Computed values

Ta<sub>3</sub>NbV in C2/m by DFT (r2SCAN) → average DOS within approximately ±0.4 eV of the Fermi level 1.353 states/eV per atom
V<sub>6</sub>WGe in Amm2, neutral v<sub>V</sub> defect (site 1 of 4), 32 atoms per supercell by DFT (r2SCAN) → average DOS within approximately ±0.4 eV of the Fermi level 0.924 states/eV per atom
RbCa<sub>2</sub>Cl<sub>5</sub> in Immm by DFT-PBEsol → electron band mass 0.90 m_e
Cd<sub>6</sub>S<sub>5</sub>Te in C2 by Stillinger-Weber (force field) (remark: without LO-TO splitting) → highest-frequency Γ mode without LO–TO splitting 374 cm^-1
W4MoSi10 in C2/m, (100) surface, 8.3 Å film by DFT (r2SCAN) → average nearest-neighbor distance 2.545 Å, slab thickness d between the centres of the outermost atoms 7.865 Å, minimum distance between any two atoms 2.503 Å
HoAu<sub>2</sub>Si<sub>2</sub> in I4/mmm by DFT (r2SCAN) → average DOS within approximately ±0.2 eV of the Fermi level 0.922 states/eV per atom, spin polarisation of the electronic states near the Fermi level -73.85 %, maximum local spin moment 3.722 μ_B
LiBa4Sb3O12 in Im-3m, Y substituting for Ba, 1 in 8 by MACE-MPA-0+D3(BJ) (machine-learned potential) → energy of substitution -0.7 eV
PdTl<sub>2</sub> in I4/mcm by hybrid DFT (HSE06) → average DOS within approximately ±0.2 eV of the Fermi level 0.340 states/eV per atom
Hf2TaNi in P4/mmm, (110) surface, 6.6 Å film by DFT (r2SCAN) → average DOS within approximately ±0.2 eV of the Fermi level 0.899 states/eV per atom
NiTe<sub>5</sub> in P2/m by DFT (r2SCAN) → lattice parameter a 5.180 Å, cell length b 4.010 Å, unit cell dimension c 8.344 Å, density 6.676 g/cm^3, average nearest-neighbor distance 2.682 Å, average distance from Ni to its 6 nearest neighbors 2.623 Å
SrAuSbTe3 in P21/m by DFT (r2SCAN) (remark: doubtful) → reciprocal of the direction-averaged inverse hole effective mass 0.435 m_e
Y3PtZn3Si2 in P-62m, (10-10) surface, 17.6 Å film by DFT (r2SCAN) → average nearest-neighbor distance 2.701 Å, slab thickness d between the centres of the outermost atoms 16.68 Å, minimum distance between any two atoms 2.596 Å
VHfTaC3 in P3m1, neutral Hf vacancy, 24-atom cell by DFT-PBEsol → average DOS within approximately ±0.4 eV of the Fermi level 0.349 states/eV per atom
Sr3Au2 in R-3, Ga substituting for Au, 1 in 12 by DFT-PBEsol → energy of substitution 1.0 eV
Sc<sub>4</sub>O in Pm-3m, neutral V<sub>Sc</sub> defect (14-fold site), supercell of 35 atoms, under oxygen-rich conditions by r2SCAN+D3(BJ)-ATM (remark: doubtful: it includes the strain energy of another functional's geometry) → formation energy 0.3 eV
scheelite SrWO<sub>4</sub> in I4<sub>1</sub>/a, (1 0 1) face, 9.8 Å thick film by vdW-DF-C09 → IP 5.7 eV
YGaN2 in P3m1, (11-20) surface, 5.3 Å film by vdW-DF → IP 3.6 eV
PbAt<sub>2</sub> in R-3m, two-dimensional structure, 2 layers thick by hybrid DFT (HSE06) → electron band mass 0.19 m_e
Hf<sub>2</sub>ZrCr<sub>2</sub>N<sub>5</sub> in R-3m, neutral V<sub>N</sub> defect (next to 6 Cr), 40 atoms per supercell by PBEsol+DMFT → largest screened d-shell local moment in the paramagnetic phase 2.403 μ_B, maximum equal-time d-shell moment 2.748 μ_B
In<sub>8</sub>P<sub>3</sub>As<sub>5</sub> in R3m, neutral V<sub>P</sub> defect (site 2 of 3), 48 atoms per supercell by DFT (r2SCAN) (remark: doubtful) → total magnetization of the cell 0.333 μ_B, maximum local spin moment 0.037 μ_B
Mg3Ag3Sn in P63/m, neutral Sn vacancy, 28-atom cell, from the pure elements by r2SCAN+SOC (remark: doubtful: it includes the strain energy of another functional's geometry) → formation energy 1.2 eV
La<sub>3</sub>Pt<sub>3</sub>P<sub>2</sub> in Cmcm, (1 1 0) face, 7.8 Å thick film by DFT (LDA) → average DOS within approximately ±0.2 eV of the Fermi level 0.667 states/eV per atom
chalcopyrite ZnSnN<sub>2</sub>, (1 1 0) face, 10.0 Å thick film by hybrid DFT (HSE06) → IP 6.0 eV
SrFeN<sub>2</sub> in P2<sub>1</sub>/c by DFT (r2SCAN) → average DOS within approximately ±0.4 eV of the Fermi level 0.561 states/eV per atom